Within PET-OMat-S (machine-learned potential), ordered Sn1.5Ge0.5C (P6_3mc, #186) is found to have a softest optical mode frequency at q = 0 (negative if unstable) of 31.91 cm^-1.
Within PBEsol, zirconium cobalt germanide (Zr4Co7Ge6) (Im-3m, #229) (+0.8% equibiaxial strain in (001)) is found to have a N(E) within ~0.4 eV of E_F of 0.503 states/eV per atom, an elastic strain energy of 1.832 meV per atom and a half-trace of the in-plane stress tensor (compression negative) of 2.626 GPa.
ordered Ga0.5In0.5As0.25Sb0.75 (Pm, #6) was studied in MACE-MPA-0 (machine-learned potential), where its mean atomic volume equals 31.5 Å^3/atom.
AlAsB2P2 (P3m1, #156) (+2% equibiaxial strain in (10-10)) was studied in MACE-MPA-0 (machine-learned potential), where its mean atomic volume equals 14.9 Å^3/atom.
Within LDA, a 2D sheet of Hf2S3Se3Ti is found to have an E_vac − E_VBM of 5.59 eV.
Within r2SCAN, a sheet of HfTe5 is found to have a lattice constant a of 4.034 Å, a cell parameter along the b axis of 13.78 Å, an average nearest-neighbor distance ⟨d_NN⟩ of 2.885 Å, an out-of-plane distance between the outermost atoms of 5.363 Å, a shortest Hf–neighbor distance in the first coordination shell of 2.955 Å and a maximum distance from Hf to its first-shell neighbors of 2.980 Å.
Within PBE, Ge2Pt3SiTi3 (I-4m2, #119) (+4.5% equibiaxial strain in (001)) is found to have a lattice constant a of 4.401 Å, a unit cell dimension c of 17.01 Å, a ρ of 9.099 g/cc, an average nearest-neighbor distance ⟨d_NN⟩ of 2.608 Å, a shortest Ti–neighbor distance in the first coordination shell of 2.590 Å and a maximum distance from Ti to its first-shell neighbors of 2.632 Å.
B3N4Sc (C2/m, #12) (fixed AlB3N4 cell) was studied in rev-vdW-DF2, where its calculated energy band gap equals 1.25 eV.